Simulation summary

Within r2SCAN+SOC, Cu3SbSe4 (P-43m) is found to have a density of states within about 0.4 eV of the Fermi energy of 0.397 states/eV per atom.
InGe (P4/mmm) was studied in r²SCAN, where its density of states within about 0.4 eV of the Fermi energy equals 0.455 states/eV per atom.
A neutral Rh vacancy in La2RhPtP2 (P3m1) (54-atom cell) was studied in GGA-PBEsol, where its density of states within about 0.4 eV of the Fermi energy equals 0.431 states/eV per atom.
A neutral Al-on-Cu antisite (site 1 of 2) in Cu3AlS4 (I-42m) (40-atom cell) was studied in r²SCAN, where its density of states within about 0.4 eV of the Fermi energy equals 0.570 states/eV per atom.
Within GGA-PBEsol, Pd substituting for Cu in Cu3AsS4 (P-43m) (8.33% Pd) is found to have a density of states within about 0.4 eV of the Fermi energy of 0.422 states/eV per atom.
The Zn_Al defect in CaMgPt2Al2 (P-3m1) (1 out of 12) was studied in r²SCAN (remark: doubtful), where its density of states within about 0.4 eV of the Fermi energy equals 0.367 states/eV per atom.
Ca4Al3Si (Pmm2) was studied in LDA, where its density of states within about 0.4 eV of the Fermi energy equals 0.613 states/eV per atom.
The neutral Ga_Pd defect in RuPdGa2 (Fm-3m) (32 atoms/cell) was studied in MS0, where its density of states within about 0.4 eV of the Fermi energy equals 0.463 states/eV per atom.